First-principles data

## SnMgO3 (Cmcm)
DD-r²SCANH results
calculated bandgap energy: 5.19 eV
experimental value: SnMgO3 (phase not stated): optical gap = 3.38 eV (film, direct allowed, spray-deposited from 1:1 Mg:Sn solution, annealed at 500 C, Tauc plot)

## WIr2 (Cmcm), on the lattice of WNi2
r2SCAN results
mean nearest-neighbour distance: 2.550 Å
average Ir-site bond length (12 nearest neighbors): 2.574 Å

## Ir3RuO8 (R-3)
PBEsol+DMFT results
largest long-lived d-shell local moment in the paramagnetic state: 0.401 Bohr magnetons
maximum equal-time d-shell moment: 1.506 Bohr magnetons
ratio of the quasiparticle effective mass to the band mass: 1.122

## Nb3Ti (Fm-3m), on the lattice of TiW3
revTPSS results
D(E) averaged from about 0.2 eV below to about 0.2 eV above EF: 1.640 states/eV per atom
mean Fermi speed: 4.434 10⁵ m/s

## Zn3Ir (I4/mmm)
PET-OMAD-S (machine-learned potential) results
average volume per atom: 13.5 A^3/atom

## PdAuYLa (F-43m)
vdW-DF-C09 results
remark: doubtful: it includes the strain energy of another functional's geometry
enthalpy of formation: -0.76 eV per atom

## Al2Pt5La (I4/mmm)
PBEsol results
D(E) averaged from about 0.2 eV below to about 0.2 eV above EF: 0.277 states/eV per atom

## Hg5CdSe2Te4 (Cm), at 1 GPa
PBEsol results
remark: without LO-TO splitting
highest-frequency Γ mode without LO–TO splitting: 170 cm^-1